First-principles data

Task: estimate the r²SCAN+U result for Fe2F5·2H2O (C2/c).
Answer: elastic constant (C46) 3.5 GPa

Q: What does DFT (r2SCAN) give for Zr3BTe (Cmcm)?
A: The elastic constant (C44) is 64.0 GPa, the elastic constant (C55) is 89.1 GPa and the elastic constant (C66) is 105 GPa.

Q: What does DFT (r2SCAN) give for triclinic Y6Cu11O24 (P-1)?
A: The elastic constant (C44) is 69.0 GPa, the elastic constant (C55) is 96.6 GPa, the elastic constant (C66) is 56.6 GPa, the elastic constant (C14) is -11.8 GPa, the elastic constant (C15) is 42.6 GPa and the elastic constant (C16) is 13.7 GPa.

Q: What does DFT (r2SCAN) give for LaPtCuGe2 (P4/nmm)?
A: The elastic constant (C11) is 187 GPa, the elastic constant (C12) is 68.4 GPa, the elastic constant (C13) is 94.6 GPa, the elastic constant (C33) is 166 GPa, the elastic constant (C44) is 61.8 GPa and the elastic constant (C66) is 40.6 GPa.

Task: estimate the DFT (r2SCAN) result for orthorhombic Mg8IrSn2 (Immm).
Answer: elastic constant (C44) 26.1 GPa, elastic constant (C55) 14.9 GPa and elastic constant (C66) 50.4 GPa

Q: What does DFT (r2SCAN) give for monoclinic TlCeP2S6 (P2_1/c)?
A: The elastic constant (C46) is -6.3 GPa.

Task: estimate the r²SCAN+rVV10 result for C8H8N2O3 (P-1).
Answer: elastic constant (C44) 12.0 GPa, elastic constant (C55) 11.2 GPa, elastic constant (C66) 9.9 GPa, elastic constant (C14) 0.5 GPa, elastic constant (C15) 6.3 GPa and elastic constant (C16) -3.1 GPa

Task: estimate the DFT (r2SCAN) result for orthorhombic RbSr4(BO3)3 (Ama2).
Answer: elastic constant (C44) 46.1 GPa, elastic constant (C55) 43.5 GPa and elastic constant (C66) 38.6 GPa

Q: What does DFT (r2SCAN) give for orthorhombic Cu2GaSe3 (Imm2)?
A: The elastic constant (C44) is 36.9 GPa, the elastic constant (C55) is 35.1 GPa and the elastic constant (C66) is 14.9 GPa.

Task: estimate the DFT (r2SCAN) result for monoclinic AgAl5Se8 (C2).
Answer: elastic constant (C11) 72.5 GPa, elastic constant (C12) 34.0 GPa, elastic constant (C13) 15.0 GPa, elastic constant (C22) 63.4 GPa, elastic constant (C23) 34.2 GPa and elastic constant (C33) 72.9 GPa

Task: estimate the DFT (r2SCAN) result for Ag5Au4Sb (P-1).
Answer: elastic constant (C24) -6.9 GPa, elastic constant (C25) 4.6 GPa, elastic constant (C26) 5.8 GPa, elastic constant (C34) -2.3 GPa, elastic constant (C35) -11.4 GPa and elastic constant (C36) 2.1 GPa

Q: What does DFT (r2SCAN) give for monoclinic Nb3NiSi3 (C2/m)?
A: The elastic constant (C44) is 141 GPa, the elastic constant (C55) is 103 GPa, the elastic constant (C66) is 116 GPa, the elastic constant (C15) is 10.8 GPa, the elastic constant (C25) is -2.6 GPa and the elastic constant (C35) is -1.5 GPa.

Task: estimate the r²SCAN+U result for monoclinic Ni(VO)2(PO4)2 (P2_1/c).
Answer: elastic constant (C11) 289 GPa, elastic constant (C12) 78.0 GPa, elastic constant (C13) 69.8 GPa, elastic constant (C22) 185 GPa, elastic constant (C23) 69.4 GPa and elastic constant (C33) 128 GPa

Q: What does r²SCAN+U give for La2ZnMnO6 (C2/m)?
A: The elastic constant (C46) is -26.7 GPa.

Task: estimate the DFT (r2SCAN) result for Mn3Al4Si2 (C2).
Answer: elastic constant (C11) 248 GPa, elastic constant (C12) -1.0 GPa, elastic constant (C13) 41.9 GPa, elastic constant (C22) 231 GPa, elastic constant (C23) -2.2 GPa and elastic constant (C33) 274 GPa

Task: estimate the DFT (r2SCAN) result for tetragonal AgCu2VSe4 (P-42m).
Answer: elastic constant (C11) 69.3 GPa, elastic constant (C12) 17.9 GPa, elastic constant (C13) 16.0 GPa, elastic constant (C33) 56.4 GPa, elastic constant (C44) 10.4 GPa and elastic constant (C66) 18.4 GPa